First-principles data

dissociative electron attachment to gas-phase SnHBr3 yielding SnBr3⁻ + H / r2SCAN-D4//ωB97X-D3(BJ) (remark: not checked against measurements) / minimum energy thermochemically required for the reaction at 0 K: -1.25 eV
amorphous phase of In-Ga-Zn-O with 3:1:1 cation stoichiometry, O atom (bonded to 3 In and 1 Ga; 3.29 Å from the defect) at an O vacancy holding one H (charge +1; as H on metal; the missing O was bonded to 2 In and 2 Zn; nearest metals Zn at 2.0 Å, In at 2.1 Å, In at 2.4 Å, Zn at 2.6 Å and Zn at 3.1 Å) / LAK on r2SCAN geometries (remark: such values missed their lab check; a learned potential made the glass; the sign means little, as η is near 1) / nuclear quadrupole coupling constant C_Q of ¹⁷O: -1.14 MHz